First-principles data

We ran HSE06 on Ba2CuFeO3S [P4/nmm] and found that its largest single-site spin moment (m_max) is 4.138 μB.

When Ba3HfTiMnO9 [P3m1] is calculated with HSE06, the largest single-site spin moment (m_max) is 2.955 μB.

We ran rMS-RPBEl on cupric sulfate (CuSO4) [I-4] (remark: doubtful: it relaxed to a cell whose proportions differ from the given one's by over 8%) and found that its largest single-site spin moment (m_max) is 0.701 μB. In the lab, CuSO4 (CuSO4 type, Pnma) shows an ordered moment of 0.8 μB (for Cu, neutron diffraction).

We ran r²SCAN+D3(BJ) on C32H22CuN8O4S4 [P1] (at 2 gigapascals) and found that its largest single-site spin moment (m_max) is 0.364 μB.